First-principles data

* F1 H1 La2 S1 Se1 [P3m1], 1/1 superlattice: SevenNet-l3i5 (machine-learned potential) arithmetic mean of the Voigt and Reuss shear moduli 37.39 GPa, Young's modulus (Voigt–Reuss–Hill average) 96.32 GPa, maximum zone-centre vibrational frequency of the computational cell 919.7 cm⁻¹, Poisson's ratio (Hill) 0.288, longitudinal wave velocity of the polycrystalline aggregate 4.693 km/s, transverse sound velocity v$_t$ of the polycrystalline aggregate 2.560 km/s